First-principles data

| compound | system | functional | remark | result |
|---|---|---|---|---|
| single N-for-Al substitution 2.5 Å under the mixed Al–Sc termination of Al3Sc(111) | structural relaxation displaces nitrogen from the site | r2SCAN+rVV10 on rescaled rev-vdW-DF2 geometries | the same calculation in rev-vdW-DF2 missed its lab check on pure metals | substitution energy (N taken from gaseous NH3 minus 3/2 H2, Al returned to solid Al) 0.86 eV; segregation energy (from the like site 4.9 Å deep, negative if this site is favored) -0.14 eV |
| chlorine-terminated Si(001)-2×1 surface | reaction Ge2H6(g) + Cl* → GeH3* + GeH3Cl(g) (exchange with a surface group; the two bonds swap partners) at a surface Ge atom next to Si, 2.36 nm² surface cell | r2SCAN+rVV10 | not checked against measurements; a lower path may exist; includes a rearrangement after desorption | overall barrier (largest rise from any state to a later one, desorption included) 2.12 eV |
| Cu at the fcc Ir Σ5 (210)[001] symmetric tilt GB | solute replacing Ir at 1.8 Å from the GB plane, coverage of 1 atom per 0.83 nm² | DFT (r2SCAN) | this method missed its lab check | segregation energy from a substitutional site in bulk Ir (negative if bound) 0.00 eV |
| bare Cu(111) surface | ordered monolayer of the thiol C11H24S (R-SH → RS* + ½ H2, R = undecyl), 4.55 molecules/nm², 1 per cell | rev-vdW-DF2 | not checked against measurements | work function of the uncoated surface 5.08 eV |
| polar orthorhombic (Pca21) Hf0.5Zr0.5O2 with Ca on 3.12% of the cation sites and compensating vacancies on 1.56% of the O sites | stress-free, one quasi-random Zr16Hf15CaO63 cell | HSE06 on r2SCAN+rVV10 geometries | not checked against measurements | calculated band gap (counting any defect levels) 5.11 eV |
| a-InGaZnO4 (low density, 5.24 g/cc) | In atom (with a share of the trapped electrons; neighbours O at 2.12, 2.29 and 2.41 Å; nearest metal Ga at 3.07 Å; 4.04 Å from the defect) at interstitial H (charge -1; as a hydroxyl; nearest metals Ga at 2.4 Å, Zn at 2.5 Å, Ga at 3.1 Å, Ga at 3.6 Å and Zn at 3.6 Å) | HSE06 on r2SCAN geometries | such values missed their lab check, which had only other elements; a learned potential made the glass; it may ionize in a larger cell; metals trap two of the electrons, and in HSE06 such forms are almost never as stable as charge +1; includes a lasting rearrangement of the glass | quadrupole coupling C_Q of ¹¹⁵In -315 MHz; field-gradient asymmetry η 0.72 |
| hydrogen interstitial (H_i) in amorphous In-Zn oxide with In:Zn = 1:5 | model 3 (150 atoms/cell) | DD-PBE0 | a learned potential made the glass; not checked against measurements | transition level below conduction band (+1/-1, between each charge's most stable site, counting only the hydride at -1) -0.36 eV; transition level below conduction band (+1/-1, between each charge's most stable site) -0.16 eV |
| Ga-substituted polar orthorhombic Hf0.5Zr0.5O2 with Ga on 6.25% of cation sites and 1.56% of the O sites vacant to compensate it | film orientation (001), biaxial strain +2%, one Hf15Zr15Ga2O63 SQS, switching path: uniform, via tetragonal | DFT (PBEsol) | not checked against measurements; the tetragonal structure is distorted | switching barrier 29.9 meV per formula unit; energy of the reversed state relative to the start, with the dopants left in place 26.6 meV per formula unit; spontaneous polarization (half the charge switched along c) 38.0 μC/cm² |